Computed values

We ran RPBE ΔSCF on r²SCAN+rVV10 geometries on an O atom (in OH; bonded to H, and to 3 Ta of the surface) of reacted acetic acid (split into C2H3O (on Ta) and OH (on Ta)) on clean Ta(110) surface (adsorbed at an areal density of 0.81/nm²) (remark: other products may be lower) and found that its core-level O 1s binding energy (from the Fermi level, calibrated to one measured line) is 532.71 eV.
When an O atom (bonded to 2 In, 1 Ga and 1 Zn; 2.94 Å from the defect) at an O vacancy holding two H (charge +2; as one H on metal and a hydroxyl; the missing O was bonded to 2 In and 2 Zn; nearest metals In at 1.9 Å, In at 2.1 Å, Zn at 2.4 Å, Zn at 3.1 Å and Ga at 3.6 Å) in amorphous InGaZnO4 of low density (5.53 g/cm³) is calculated with LAK on r²SCAN geometries (remark: such values missed their lab check; a learned potential made the glass; the sign means little, as η is near 1), the quadrupole coupling C_Q of ¹⁷O is 2.68 MHz.
We ran harmonic transition-state theory on optB88-vdW//rev-vdW-DF2 on the surface dissociation step CH3CH(CH3)NCHCH3* + * → CH3CH(CH3)NCCH3* + H* on Ni/Si-terminated NiSi(111) (remark: the same calculation in rev-vdW-DF2 missed its lab check on barriers) and found that its log10 of the forward rate constant in s⁻¹ (200 °C) is 8.4, its log10 of the forward rate constant in s⁻¹ (300 °C) is 9.3, its log10 of the forward rate constant in s⁻¹ (400 °C) is 10.0, its log10 of the backward rate constant in s⁻¹ (300 °C, per site at unit coverages) is 6.6 and its log10 of the reaction probability per collision from the gas (300 °C) is 0.0.
When wurtzite GaN alloyed with Gd at 50% of the cation sites (zero stress, one Ga24Gd24N48 SQS supercell, coherent switching path through the planar layered-hexagonal structure) is calculated with DFT-LDA, the spontaneous polarization (half the charge switched along c) is 88.5 μC/cm².
When the breakup of surface-bound Ru(PF3) into surface-bound Ru and PF3 fragments on (0001)-oriented ruthenium predosed with oxygen to a surface density of 9.8 atoms/nm² (slab cell with a surface area of 1.02 nm²) is calculated with r²SCAN+rVV10//rev-vdW-DF2 (remark: this method puts whole depositions too far uphill; the layer rearranges into a higher form than its reference, and a lower one may exist), the reaction energy (each species adsorbed separately) is 0.01 eV.
We ran RPBE//rev-vdW-DF2 on the reaction HF* → F* + H* on Si-terminated TaSi2(10-12) (remark: not checked against measurements) and found that its reaction energy (each species adsorbed separately) is -1.17 eV.
We ran DFT (r2SCAN) on an O atom (bonded to 1 Ga and 2 Zn; 2.95 Å from the defect) at an O vacancy holding two H (charge 0; as two H on metals; the missing O was bonded to 1 In, 1 Ga and 2 Zn; nearest metals Ga at 1.9 Å, Zn at 2.1 Å, Zn at 2.1 Å, In at 2.4 Å and Zn at 3.3 Å) in amorphous In-Ga-Zn-O (In:Ga:Zn = 2:1:3) (remark: such values missed their lab check; a learned potential made the glass) and found that its quadrupole coupling C_Q of ¹⁷O is -3.56 MHz and its field-gradient asymmetry η is 0.81.
We ran HSE06 + Boltzmann transport with a constant mean free path on TaBe2 [Fd-3m] (r2SCAN structure) (remark: not checked against measurements) and found that its transverse orbital magnetoresistance Δρ/ρ (averaged over three axes, with field times mean free path at 100 T nm) is 0.86 %, its transverse orbital magnetoresistance Δρ/ρ (averaged over three axes, with field times mean free path at 1000 T nm) is 34 %, its longitudinal orbital magnetoresistance Δρ/ρ (averaged over three axes, with field times mean free path at 100 T nm) is 0.49 % and its longitudinal orbital magnetoresistance Δρ/ρ (averaged over three axes, with field times mean free path at 1000 T nm) is 12 %.
We ran DFT (r2SCAN) on an In atom (bonded to 5 O; 2.94 Å from the defect) at an O vacancy holding two H (charge +2; as one H on metal and a hydroxyl; the missing O was bonded to 1 In and 3 Zn; nearest metals Zn at 1.9 Å, Zn at 2.2 Å, In at 2.3 Å, Zn at 2.8 Å and Zn at 3.1 Å) in amorphous indium zinc oxide with an atomic In:Zn ratio of 1:5 (remark: such values missed their lab check, which had only other elements; a learned potential made the glass) and found that its quadrupole coupling C_Q of ¹¹⁵In is 131 MHz and its field-gradient asymmetry η is 0.69.
We ran transition-state theory on optB88-vdW//r²SCAN+rVV10 on bis(dimethylamino)dimethylsilane adsorbed on Cu2O(100) with 5.6 bridging OH per nm² (a model of copper's native oxide) (1.43 nm² cell, gas at 10 Pa) (remark: not checked against measurements) and found that its log10 of the equilibrium fractional coverage by the intact molecule, ignoring reactions (250 °C) is -5.3.
We ran r²SCAN ΔSCF on r²SCAN+rVV10 geometries on a C atom (bonded to H and C, and to Al and 2 Ni of the surface; one of 2 alike) of intact adsorbed C2H2 on pristine NiAl(110) (adsorbed at an areal density of 1.08/nm²) (remark: its lab check passed, but had no case like this) and found that its core-level C 1s binding energy (from the Fermi level, calibrated to one measured line) is 283.49 eV.
We ran DFT (r2SCAN) on wurtzite Ga0.75Sc0.25N alloyed with Al at 8.33% of the cation sites (zero stress, one Ga32Sc12Al4N48 SQS supercell, coherent switching path through the planar layered-hexagonal structure) and found that its spontaneous polarization (half the charge switched along c) is 120.8 μC/cm².
When rhombohedral GaCu2Ba [R-3m, rhombohedral] is calculated with PBEsol + Boltzmann transport with electron-phonon scattering (remark: the same calculation in r2SCAN missed its lab check on Hall coefficients for a constant mean free path; so anisotropic that a polycrystal's value can lie far from the mean), the ordinary weak-field Hall coefficient at 295 K (negative if electron-like) (field along a) is 1.15 ×10⁻¹⁰ m³/C, the ordinary weak-field Hall coefficient at 295 K (negative if electron-like) (field along c) is 1.53 ×10⁻¹⁰ m³/C, the ordinary weak-field Hall coefficient at 295 K (negative if electron-like) (averaged over directions) is 1.27 ×10⁻¹⁰ m³/C and the phonon-limited Hall mobility at 295 K (from the means over directions) is 5.5 cm²/(V s).
When the isolated neutral Nb–Pd diatomic system (lowest electronic state found, relative to the separated-atom limit) is calculated with scalar-relativistic r²SCAN (remark: not checked against measurements), the interaction energy (1.3 Å apart) is 43.35 eV, the interaction energy (1.4 Å apart) is 25.63 eV, the interaction energy (1.5 Å apart) is 14.53 eV, the interaction energy (1.6 Å apart) is 7.601 eV, the interaction energy (1.8 Å apart) is 0.683 eV and the interaction energy (2 Å apart) is -1.868 eV.
When Ni in solid solution in tetragonal dimolybdenum nitride [I41/amd, tetragonal] (Δμi ≤ 0 and vacancy E_f ≥ 0 as the only bounds on the rich limits, no limits from other compounds) is calculated with PBEsol on r²SCAN geometries (remark: the same calculation in r2SCAN missed its lab check; the host's order may not be its lowest; the perfect host can distort, which makes this less sure; may not be converged with the cell's size; this route is in doubt), the equilibrium activation energy of diffusion by Mo vacancies, from its most stable site (Mo-rich) is 3.11 eV and the equilibrium activation energy of diffusion by Mo vacancies, from its most stable site (N-rich) is 2.81 eV.
We ran RPBE//r²SCAN+rVV10 on the ligand transfer F* + TiCl4 → Cl* + TiFCl3, which hands Cl to a top Hf atom (originally bonded to 5 F and 3 O; already with 1 Cl in place of as many F) on fluorinated monoclinic HfO2(-111), with 18.3 F per nm² (1.31 nm² cell) (remark: not checked against measurements; the starting surface has a lower form; the surface is metastable, as it has a lower form) and found that its adsorption energy before reaction (negative if bound) is 1.34 eV and its reaction energy (from the separated reactants to the adsorbed products, before desorption) is 1.72 eV.
We ran rev-vdW-DF2 on H–Si bond scission in adsorbed SiH to give adatoms on fluorine-precovered Mo(110) (10.7 F atoms/nm²) (slab cell with a surface area of 1.12 nm²) (remark: not checked against measurements; the layer rearranges into a higher form than its reference, and a lower one may exist; the layer has a lower arrangement that the search missed) and found that its reaction energy (each species adsorbed separately) is -0.17 eV.
When a Ga atom (neighbours O at 1.82, 1.88 and 1.88 Å; nearest metal Ga at 3.15 Å; 1.83 Å from the defect) with the most spin in its sphere at an O vacancy (charge +1; the missing O was bonded to 3 Ga; nearest metals Ga at 1.8 Å, Ga at 1.9 Å, Ga at 2.2 Å, Ga at 3.4 Å and Ga at 3.5 Å) in amorphous Ga2O3 is calculated with HSE06 on r²SCAN geometries (remark: not checked against measurements; a learned potential made the glass; this method's Ga and In couplings were 30 to 70% too small in two measured radicals; the isotropic part lacks core polarization; this form is never the stable one in HSE06), the isotropic ⁶⁹Ga hyperfine coupling is 2525 MHz, the principal ⁶⁹Ga hyperfine value (smallest in size) is 2447 MHz, the principal ⁶⁹Ga hyperfine value (middle in size) is 2448 MHz and the principal ⁶⁹Ga hyperfine value (largest in size) is 2681 MHz.
We ran transition-state theory on rev-vdW-DF2//r²SCAN+rVV10 on the reaction [C4H9S]* + Hf(NMe2)4 → NMe2* + [C4H9S]Hf(NMe2)3 (Hf(NMe2)4 = tetrakis(dimethylamido)hafnium) at a full inhibitor layer of butanethiol (bound by BuSH + OH* → C4H9S* + H2O; 2.7 per nm²) on OH-terminated amorphous TiO2 (4.1 OH nm⁻²) (1.46 nm² periodic slab, gas held at 10 Pa) (remark: not checked against measurements; no saddle was found; one patch of a glass that a learned potential made; the adsorbed product is only the whole precursor, with a bridging ligand; the products lie above the transition state; with estimated vibrations) and found that its log10 of the net rate per site in s⁻¹, ignoring competing reactions (150 °C) is 1.7, its log10 of the net rate per site in s⁻¹, ignoring competing reactions (250 °C) is 2.0 and its log10 of the net rate per site in s⁻¹, ignoring competing reactions (350 °C) is 2.2.
We ran RPBE on H at the Σ9 (221)[1-10] symmetric tilt grain boundary in fcc Cu (1.3 solute atoms/nm²) (remark: the same calculation in r2SCAN missed its lab check) and found that its segregation energy from its most stable site in bulk Cu (negative if bound) (most stable site) is -0.15 eV.
When the elementary step HCOOH* + F* → HCOO* + HF* on Ir(111) is calculated with harmonic transition-state theory on r²SCAN+rVV10//rev-vdW-DF2 (remark: the same calculation in rev-vdW-DF2 missed its lab check on barriers), the log10 of the backward rate constant in s⁻¹ (300 °C, per site at unit coverages) is 7.1.
We ran LC-ωPBE-D3(BJ)/SMD//B3LYP-D4 on the Zr-O hydrolysis step in acidic wet etching of ZrO2 (modeled by the Zr(OH)3-OZr(OH)3 cluster) with aqueous H3O⁺ (3 additional explicit water molecules, 1 M etchant, hydrolysis) (remark: this method missed its lab check; the metal has fewer neighbors than in many solids, so may react far more easily than its film; the metal may hold too few waters; ωB97M-V's barriers on metals are below measured ones; forms with a further bridge, which can be much lower, were left out) and found that its Gibbs energy barrier at 25 °C (largest rise from the reactants or any minimum reached first) is 57.5 kJ/mol and its log10 of the Eyring rate per bond in s⁻¹ (25 °C, 1 mol/L of etchant) is 2.7.
We ran DFT-LDA on the wurtzite polymorph of ZnO ((0001) film, εxx = εyy = 0%) (remark: not checked against measurements) and found that its lattice constant a is 3.188 Å and its lattice constant c is 5.153 Å.
When an O atom (bonded to 1 In and 2 Ga; 2.97 Å from the defect) at interstitial H (charge +1; as a hydroxyl; nearest metals Zn at 2.5 Å, Zn at 2.5 Å, In at 2.5 Å, Ga at 2.8 Å and Ga at 2.8 Å) in amorphous In-Ga-Zn-O (In:Ga:Zn = 4:2:3) is calculated with LAK on r²SCAN geometries (remark: such values missed their lab check; a learned potential made the glass), the quadrupole coupling C_Q of ¹⁷O is 5.23 MHz.